Simulation summary

According to PBE, NaCu4S3 (Cmcm) has a transport spin polarisation Pt (negative for minority spin) of 0.0 % and a plasma frequency ratio (largest/intermediate) of 2.9.
At the r²SCAN+rVV10 level, the calcium tin germanide Ca3Sn2Ge3 (Cmcm, no. 63) shows a transport spin polarisation Pt (negative for minority spin) of 0.0 %, an RMS Fermi velocity vF,rms of 6.03 10⁵ m/s, a min. plasma freq. over all directions of 1.44 eV, a ρλ of 18.0 10⁻¹⁶ Ω m², a ρ0λ along the optimal transport axis of 10.8 10⁻¹⁶ Ω m² and a (ρλ)_max (worst axis) of 108.7 10⁻¹⁶ Ω m².
According to r2SCAN, intermetallic PdTl (P6/mmm, no. 191) has a transport spin polarisation Pt (negative for minority spin) of 0.0 %.
According to r2SCAN, Mg2Ir5B2As (P4/mbm, no. 127) has a transport spin polarisation Pt (negative for minority spin) of 0.0 %.
According to r2SCAN, the barium zinc silicide BaZnSi (P6_3/mmc, no. 194) has a transport spin polarisation Pt (negative for minority spin) of 0.0 %.
According to r2SCAN, the aluminum titanium nitride AlTi4N3 (P6_3/mmc, no. 194) has a transport spin polarisation Pt (negative for minority spin) of 0.0 %, a min. plasma freq. over all directions of 1.66 eV, an intraband plasma frequency maximised over crystal directions of 1.78 eV, a ρλ of 53.9 10⁻¹⁶ Ω m², a ρ0λ along the optimal transport axis of 51.0 10⁻¹⁶ Ω m² and a (ρλ)_max (worst axis) of 55.4 10⁻¹⁶ Ω m².
At the r2SCAN level, intermetallic Y2Cu2Al (Cmmm, no. 65) shows a transport spin polarisation Pt (negative for minority spin) of 0.0 %.
According to r2SCAN, the barium silver copper telluride BaAg2CuTe3 (P4/nmm, no. 129) has a transport spin polarisation Pt (negative for minority spin) of 0.0 %, an intraband plasma frequency maximised over crystal directions of 4.40 eV, a ρλ of 49.8 10⁻¹⁶ Ω m², a ρ0λ along the optimal transport axis of 33.2 10⁻¹⁶ Ω m² and a Fermi velocity vF of 12.84 10⁵ m/s.
According to r2SCAN, antiperovskite Mn3RhN (Pm-3m, no. 221) has a transport spin polarisation Pt (negative for minority spin) of 0.0 %, a min. plasma freq. over all directions of 3.30 eV, an intraband plasma frequency maximised over crystal directions of 3.30 eV, a ρλ of 17.4 10⁻¹⁶ Ω m², a ρ0λ along the optimal transport axis of 17.4 10⁻¹⁶ Ω m² and a (ρλ)_max (worst axis) of 17.4 10⁻¹⁶ Ω m².
At the r2SCAN level, intermetallic SrPdTl2 (Cmcm, no. 63) shows a transport spin polarisation Pt (negative for minority spin) of 0.0 %.
At the PBE level, intermetallic Ru2VGa (Cmcm, no. 63) shows a transport spin polarisation Pt (negative for minority spin) of 0.0 %.
According to PBEsol, the lithium scandium oxide LiSc3O4 (Pm-3m, no. 221) has a transport spin polarisation Pt (negative for minority spin) of 0.0 %.
According to r2SCAN, Sr2Ca3Ge3 (I4cm) has a transport spin polarisation Pt (negative for minority spin) of 0.0 %, a min. plasma freq. over all directions of 0.45 eV, an intraband plasma frequency maximised over crystal directions of 0.48 eV, a ρλ of 521.9 10⁻¹⁶ Ω m², a ρ0λ along the optimal transport axis of 496.3 10⁻¹⁶ Ω m² and a (ρλ)_max (worst axis) of 535.7 10⁻¹⁶ Ω m².
At the r2SCAN level, intermetallic YIr (Pnma, no. 62) shows a transport spin polarisation Pt (negative for minority spin) of 0.0 %, a min. plasma freq. over all directions of 1.20 eV, an intraband plasma frequency maximised over crystal directions of 2.53 eV, a ρλ of 51.9 10⁻¹⁶ Ω m², a ρ0λ along the optimal transport axis of 29.3 10⁻¹⁶ Ω m² and a (ρλ)_max (worst axis) of 117.0 10⁻¹⁶ Ω m².
At the r2SCAN level, the gold thorium nitride AuThN (P4/nmm, no. 129) shows a transport spin polarisation Pt (negative for minority spin) of 0.0 %.
According to r2SCAN, intermetallic MnFeIr4 (P4/mmm, no. 123) has a transport spin polarisation Pt (negative for minority spin) of 0.0 %, a min. plasma freq. over all directions of 3.46 eV, an intraband plasma frequency maximised over crystal directions of 5.17 eV, a ρλ of 9.9 10⁻¹⁶ Ω m², a ρ0λ along the optimal transport axis of 8.4 10⁻¹⁶ Ω m² and a (ρλ)_max (worst axis) of 15.4 10⁻¹⁶ Ω m².
According to r²SCAN+rVV10, intermetallic RbIn4 (I4/mmm, no. 139) has a transport spin polarisation Pt (negative for minority spin) of 0.0 %, an RMS Fermi velocity vF,rms of 9.45 10⁵ m/s, a min. plasma freq. over all directions of 2.68 eV, a ρλ of 23.9 10⁻¹⁶ Ω m², a ρ0λ along the optimal transport axis of 18.2 10⁻¹⁶ Ω m² and a (ρλ)_max (worst axis) of 62.3 10⁻¹⁶ Ω m².
At the PBE level, intermetallic YIrAl (Pnma, no. 62) shows a transport spin polarisation Pt (negative for minority spin) of 0.0 %.
According to r2SCAN, trinickel boride (Pnma, no. 62) has a transport spin polarisation Pt (negative for minority spin) of 0.0 %, a min. plasma freq. over all directions of 2.83 eV, an intraband plasma frequency maximised over crystal directions of 3.88 eV, a ρλ of 10.7 10⁻¹⁶ Ω m², a ρ0λ along the optimal transport axis of 8.7 10⁻¹⁶ Ω m² and a (ρλ)_max (worst axis) of 16.1 10⁻¹⁶ Ω m².
At the PBEsol level, the nickel bismuth selenide NiBi2Se (R-3m, no. 166) shows a transport spin polarisation Pt (negative for minority spin) of 0.0 % and a plasma frequency anisotropy ωp,mid/ωp,min of 2.0.
According to r2SCAN, SnNbS2 (P63/mmc) has a transport spin polarisation Pt (negative for minority spin) of 0.0 %, a min. plasma freq. over all directions of 2.23 eV, an intraband plasma frequency maximised over crystal directions of 4.92 eV, a ρλ of 25.4 10⁻¹⁶ Ω m², a ρ0λ along the optimal transport axis of 19.1 10⁻¹⁶ Ω m² and a (ρλ)_max (worst axis) of 73.4 10⁻¹⁶ Ω m².
At the PBEsol level, Hf3AsSe3 (P63/m) shows a transport spin polarisation Pt (negative for minority spin) of 0.0 % and a maximum-to-minimum plasma frequency ratio of 1.48.
At the PBE level, intermetallic TiIrGa (Pnma, no. 62) shows a transport spin polarisation Pt (negative for minority spin) of 0.0 %.
At the r²SCAN+rVV10 level, the iridium tin boride Ir6Sn5B2 (P-62m, no. 189) shows a transport spin polarisation Pt (negative for minority spin) of 0.0 %, an RMS Fermi velocity vF,rms of 5.76 10⁵ m/s, a min. plasma freq. over all directions of 2.89 eV, a ρλ of 29.5 10⁻¹⁶ Ω m², a ρ0λ along the optimal transport axis of 20.8 10⁻¹⁶ Ω m² and a (ρλ)_max (worst axis) of 37.2 10⁻¹⁶ Ω m².